First-principles data

tetragonal ordered Hg0.8Zn0.2S (I-4m2, No. 119), +1% uniaxial strain along [100], other dimensions held | DFT-r2SCAN (remark: without LO-TO splitting) | highest zone-center phonon frequency: 278 cm⁻¹
monoclinic HfTi2N2 (C2/m, No. 12) | PET-OMat-S (machine-learned potential) | volume: 12.5 Å³ per atom
rutile ruthenia, -2.25% biaxial strain in the (001) plane | DFT (LDA) | density of states within about 0.2 eV of the Fermi level: 0.548 states/eV per atom | energy relative to the unstrained cell: 16.08 meV/atom | mean in-plane stress, positive in tension: -11.16 GPa
LaAgO (P4/nmm) | vdW-DF | bulk modulus: 47 GPa